aqueous cleavage of the B-N bond of B(OH)2-NHB(NH2)2 (a cluster model of boron nitride) by HF with H3O⁺, reactants plus 3 explicit H2O, preformed etchant complex conc. 1 M, associative mechanism / ωB97M-V/SMD//B3LYP-D4 (remark: this method missed its lab check; the change with temperature is unreliable) / Gibbs energy barrier at 80 °C (largest rise from the reactants or any minimum reached first) 40.3 kJ/mol / log10 of the Eyring rate per bond in s⁻¹ (80 °C, 1 mol/L of preassociated etchant) 6.9
single Rh adatom at a triangular-microfacet step edge (B step) on the (0001) face of Ru / transition-state theory on PBEsol (remark: the same calculation in r2SCAN+rVV10 missed its lab check on barriers) / rate per path of descending the step by a hop (25 °C) 3800 s⁻¹ / rate per path of descending the step by a hop (100 °C) 210000 s⁻¹ / rate per path of descending the step by a hop (250 °C) 2.1e+07 s⁻¹ / rate per path of descending the step by a hop (400 °C) 2.6e+08 s⁻¹
a free-standing (001) film of 4 cation layers cut from tetragonal (P42/nmc) Hf0.5Zr0.5O2, indexed on a 3.6 × 3.6 × 5.2 Å cell, Hf and Zr in alternate planes, with 2 × (O replaced by 2 F) on each face per 26 Å² cell / HSE06 on r2SCAN+rVV10 geometries (remark: not checked against measurements; the film left that phase as it relaxed, and what it became depends on the search) / excess energy per surface area (mean of both faces, relative to the crystal and free HF and H2O at 0 K) -1.253 J/m² / energy relative to the bulk monoclinic (P21/c) phase and free HF and H2O at 0 K -376.9 meV per cation / energy change from the bare film (per O replaced by 2 F, taking up HF and giving off H2O, negative if favorable) -2.028 eV / magnitude of the difference between its faces' vacuum levels 0.00 eV
gas-phase reaction Hf(N(CH3)2)3Cp + cyclo[CH2SiH2CH2SiH2] → Hf(CH2SiH2CH2SiH2N(CH3)2)(N(CH3)2)2Cp, second reactant: a molecular model of a carbosilane ring of two Si; surface modeled: a low-k organosilicate / transition-state theory with Eckart tunneling on ωB97M-V//ωB97X-D3(BJ) (remark: not checked against measurements; another of the model's groups binds in the highest saddle, which may lie too low) / log10 of the rate constant in cm³ molecule⁻¹ s⁻¹ (100 °C, high-pressure limit) -24.9 / log10 of the rate constant in cm³ molecule⁻¹ s⁻¹ (200 °C, high-pressure limit) -23.4 / log10 of the rate constant in cm³ molecule⁻¹ s⁻¹ (300 °C, high-pressure limit) -22.3 / log10 of the rate constant in cm³ molecule⁻¹ s⁻¹ (400 °C, high-pressure limit) -21.5
polar orthorhombic (Pca21) ZrO2, (011) film at +3% biaxial strain, single domain, axis 1 the long one and 3 along the polarization as counted from fluorite / r2SCAN+rVV10 (remark: not checked against measurements) / piezoelectric constant d33,f of a clamped film (along its normal) -3.84 pm/V
reaction Sc(acac)3* + H* → Sc(acac)2* + Hacac* on Al/Sc-terminated Al3Sc(111), Hacac: acetylacetone (enol), acac: acetylacetonate / harmonic transition-state theory on RPBE//rev-vdW-DF2 (remark: DFT didn't follow the whole path) / log10 of the forward rate constant in s⁻¹ (200 °C, per site at unit coverages) -5.4 / log10 of the forward rate constant in s⁻¹ (300 °C, per site at unit coverages) -2.0 / log10 of the forward rate constant in s⁻¹ (400 °C, per site at unit coverages) 0.3 / log10 of the backward rate constant in s⁻¹ (300 °C, per site at unit coverages) 10.7
substitutional Ta at a lattice site 2.2 Å below the stepped Rh(211) surface / RPBE on rescaled rev-vdW-DF2 geometries (remark: the same calculation in rev-vdW-DF2 missed its lab check on pure metals) / substitution energy (Ta taken from solid Ta, Rh returned to solid Rh) -2.36 eV / segregation energy (from the like site 4.5 Å deep, negative if this site is favored) -0.49 eV
F on Se's site beside a vacancy of Se in the same plane in free-standing monolayer 2H-WSe2 / r2SCAN+rVV10 (remark: the same atoms are lower as another defect; not checked against measurements) / binding energy (positive if they attract) (between neutral defects) 0.20 eV
vacancy-compensated Sr-doped Pca2₁ HfO2, Sr on 3.12% of cation sites and vacancies on 1.56% of O sites, all stresses relaxed to zero, one SQS model Hf31SrO63, homogeneous (not domain-wall) switching with polar and spacer layers swapped / r2SCAN+rVV10 (remark: this method missed its lab check; another path to the same state is lower; real films switch at far lower fields) / intrinsic coercive field from the path's steepest slope (forward) 17.4 MV/cm / intrinsic coercive field from the path's steepest slope (backward) 15.6 MV/cm
polar orthorhombic (Pca21) ZrO2 with Sb on 18.8% of the cation sites and compensating vacancies on 4.69% of the O sites, stress-free, one quasi-random Zr26Sb6O61 cell, single domain, axis 1 the long one and 3 along the polarization as counted from fluorite / r2SCAN+rVV10 (remark: not checked against measurements; uncertain, as one strain is very soft) / piezoelectric constant d33 -1.1 pm/V / piezoelectric constant d31 -4.4 pm/V / piezoelectric constant d32 -2.6 pm/V / piezoelectric constant d15 -6.7 pm/V / piezoelectric constant d24 6.2 pm/V
P substituting for Cu at the (112)[1-10] symmetric tilt grain boundary in θ-CuAl2, one solute atom per 0.83 nm² / PBEsol (remark: not checked against measurements) / segregation energy from a substitutional site in bulk CuAl2 (negative if bound) (most stable site) -0.06 eV
amorphous Ga-Zn oxide (Ga:Zn = 1:1), Zn atom (bonded to 4 O; 3.57 Å from the defect) at an O vacancy holding one H (charge +1; as H on metal; the missing O was bonded to 2 Ga and 2 Zn; nearest metals Zn at 1.6 Å, Zn at 1.9 Å, Ga at 3.1 Å, Zn at 3.1 Å and Ga at 3.2 Å) / HSE06 on r2SCAN geometries (remark: such values missed their lab check; a learned potential made the glass; includes a lasting rearrangement of the glass) / quadrupole coupling C_Q of ⁶⁷Zn 15.4 MHz
the gas-phase dissociation CH4⁺ → CH3 + H⁺ / ωB97M-V//ωB97X-D3(BJ) (remark: not checked against measurements) / dissociation energy at 0 K 5.44 eV
Ar + Pt system (two neutral atoms in free space), lowest electronic state found, relative to the separated-atom limit / scalar-relativistic CCSD(T) (remark: not checked against measurements) / interaction energy (0.9 Å apart) 229.9 eV
wurtzite ZnO in P6_3mc, hexagonal, vacant zinc site next to a nitrogen substitutional on oxygen, charge +1, spin 1, about C1 symmetry, nucleus: Zn with 3 O at 1.92 to 1.95 Å and 1 N at 2.14 Å, 2.14 Å from the atom with the most spin / r2SCAN on HSE06 geometries (remark: the isotropic part lacks core polarization) / isotropic ⁶⁷Zn hyperfine coupling a 18.8 MHz / axial ⁶⁷Zn hyperfine coupling b (A∥ = a + 2b) 3.30 MHz
Heusler ScCu2Ga in Fm-3m, cubic, r2SCAN-optimized geometry / HSE06 / product ρλ of resistivity and mean free path (constant mean free path) 14.0 ×10⁻¹⁶ Ω m²
all-amorphous Al2O3-on-In3GaZn2O8 stack, In atom (bonded to 6 O at 2.11 to 2.31 Å; 1.1 Å into the amorphous In3GaZn2O8 from the interface) in a stack / r2SCAN ΔSCF on HSE06 geometries (remark: atoms' shifts narrowly missed their lab check; one small model of the interface) / core-level In 3d binding-energy shift (relative to the mean line inside the amorphous In3GaZn2O8) 0.27 eV
NdAlO3 in its perovskite form, stress-free R-3c crystal, a ≤ b ≤ c along the pseudocubic cell edges / LDA (remark: the same calculation in r2SCAN+rVV10 missed its lab check; functionals give different space groups) / soft-mode frequency along a 156 cm-1 / soft-mode frequency along b 156 cm-1 / soft-mode frequency along c 156 cm-1 / soft-mode share of the ionic permittivity along a 0.39 / soft-mode share of the ionic permittivity along b 0.39 / soft-mode share of the ionic permittivity along c 0.39
Mo in place of one Si atom 3.1 Å below the Ni-terminated δ-Ni2Si(100) surface, axes b < a < c / BEEF-vdW on rescaled rev-vdW-DF2 geometries (remark: the same calculation in rev-vdW-DF2 missed its lab check on pure metals; the clean slab may be magnetic) / substitution energy (Mo taken from solid Mo, Si returned to solid Si) 2.81 eV
amorphous-phase Ga2O3, O atom (neighbours Ga at 1.84 Å (which has 4 O), Ga at 1.87 Å (4 O), Ga at 2.01 Å (5 O)), defect-free quenched configuration #4, spectral broadening 1 eV, measured ZnO peak used as the energy calibration standard / r2SCAN with half a core hole (remark: not checked against measurements; a learned potential made the glass) / peak cross-section of the O K-edge absorption (1st of 4 peaks) 1.19 Mb / peak cross-section of the O K-edge absorption (2nd of 4 peaks) 0.84 Mb / peak cross-section of the O K-edge absorption (3rd of 4 peaks) 0.81 Mb / peak cross-section of the O K-edge absorption (4th of 4 peaks) 0.61 Mb
gas-phase dissociative ionization e⁻ + GaMe(nBu) → Ga(nBu)⁺ + CH3 + 2 e⁻ / CCSD(T)//ωB97X-D3(BJ) (remark: not checked against measurements) / thermochemical threshold energy at 0 K 8.73 eV
vacancy-compensated B-doped Pca2₁ Hf0.5Zr0.5O2, B on 6.25% of cation sites and vacancies on 1.56% of O sites, relaxed lattice parameters and positions (zero stress), one Hf15Zr15B2O63 SQS, no configurational averaging / PBEsol (remark: not checked against measurements) / mean optical permittivity 5.14
amorphous In-Ga-Zn oxide (In:Ga:Zn = 1:3:2), O atom (bonded to 3 Ga; 2.75 Å from the defect) at an O vacancy holding two H (charge +2; as one H on metal and a hydroxyl; the missing O was bonded to 1 Ga and 3 Zn; nearest metals Ga at 1.7 Å, Zn at 2.1 Å, Zn at 2.2 Å, Zn at 2.7 Å and Ga at 3.0 Å) / r2SCAN (remark: such values missed their lab check; a learned potential made the glass; includes a lasting rearrangement of the glass) / quadrupole coupling C_Q of ¹⁷O 5.12 MHz / field-gradient asymmetry η 0.40
amorphous Ga-Zn oxide (Ga:Zn = 2:1), Ga atom (neighbours O at 1.83, 1.88, 2.03 and 2.20 Å; nearest metal Ga at 2.74 Å; 1.86 Å from the defect) at an O vacancy (charge +1; the missing O was bonded to 3 Ga; nearest metals Ga at 1.6 Å, Ga at 1.9 Å, Ga at 2.1 Å, Zn at 3.2 Å and Ga at 3.2 Å) / r2SCAN (remark: not checked against measurements; a learned potential made the glass; this method's Ga and In couplings were 30 to 70% too small in two measured radicals; the isotropic part lacks core polarization; this form is never the stable one in HSE06) / isotropic ⁶⁹Ga hyperfine coupling 1402 MHz / principal ⁶⁹Ga hyperfine value (smallest in size) 1357 MHz / principal ⁶⁹Ga hyperfine value (middle in size) 1361 MHz / principal ⁶⁹Ga hyperfine value (largest in size) 1488 MHz
WF6 adsorbed on α-quartz SiO2(0001) with 9.7 × 10¹⁴ geminal silanols per cm², molecular adsorbate, areal density 0.70 nm⁻² / ωB97M-V//r2SCAN+rVV10 (remark: the same calculation in r2SCAN+rVV10 missed its lab check) / adsorption energy (negative if bound) -0.31 eV
amorphous oxide with a metal composition of In:Ga:Zn = 1:3:6, O atom (neighbours Ga at 1.92 Å (which has 4 O), Zn at 1.99 Å (4 O), Zn at 2.01 Å (4 O), Zn at 2.07 Å (4 O); 2.55 Å from the defect) at an O vacancy (charge +2; the missing O was bonded to 4 Zn; nearest metals Zn at 2.2 Å, Zn at 2.3 Å, Zn at 2.5 Å, Zn at 2.6 Å and Zn at 2.7 Å) / LAK on r2SCAN geometries (remark: such values missed their lab check; a learned potential made the glass) / quadrupole coupling C_Q of ¹⁷O 2.70 MHz / field-gradient asymmetry η 0.43
Ga-doped SiGe (F-43m, 2.2×10²⁰ cm⁻³, 0.926% of Ge sites substituted), ordered alloy, periodic dopants in charge state q = 0, undoped lattice parameters from r2SCAN, w/o SOC / r2SCAN (remark: not checked against measurements) / Fermi level below the valence band edge (undoped host with as many holes in rigid bands) 0.137 eV / density of states at the Fermi level (undoped host with as many holes in rigid bands) 2.5e+21 per eV per cm³
aqueous cleavage of the Hf-O bond of Hf(OH)3-OTi(OH)3 (a cluster model of doped or mixed HfO2) by HCl, extra explicit H2O: 3, etchant: 1 mol/L, preassociated, pathway: metal binds incoming ligand first / ωB97M-V/SMD//B3LYP-D4 (remark: this method missed its lab check; includes the metal's uptake of water; the metal may hold too few waters; forms with a further bridge, which can be much lower, were left out) / Gibbs energy of the product complex relative to the separated reactants (25 °C) -44.3 kJ/mol
gaseous BCl2(OtBu), name: (tert-butoxy)dichloroborane / ωB97M-V//ωB97X-D3(BJ) (remark: not checked against measurements; the ion is at best metastable) / anion vertical detachment energy 1.20 eV
CoSi in P2_13, cubic, self-supporting film (orientation (100), thickness 0.66 nm), thickness 12 atomic layers, two mixed Co/Si surfaces, each cut 1.32 Å above the underlying Co/Si layer / PBEsol on rescaled r2SCAN geometries (remark: functionals differ widely on its moments) / largest atomic magnetic moment 0.19 μB / lowest atomic magnetic moment (negative if opposed to the largest) 0.00 μB / net sum of the atomic magnetic moments (per 12-atom cell) 0.68 μB
OH-terminated α-Al2O3(0001) with 15.3 bridging OH nm⁻², band of the O-H stretch of weakly hydrogen-bonded OH bonded to two Al (mixed with the O-H stretch of hydrogen-bonded OH bonded to two Al; one mode per cell) at the reacting site after the step O-H* + MoF6 → O-MoF5* + HF, supercell cross-section 1.4 nm² / rev-vdW-DF2 (remark: the product may have lower forms) / mean length of the stretching bonds 0.973 Å
SiCl2(a) → SiCl(a) + Cl(a) on the Cu(111) facet / rev-vdW-DF2 / Si-Cl distance in the transition state (breaking bond) 2.69 Å / magnitude of the transition state's imaginary frequency (rigid slab) 108 cm-1 / net Bader charge on the adsorbate in the transition state -0.17 e / zero-point correction to the forward barrier -0.02 eV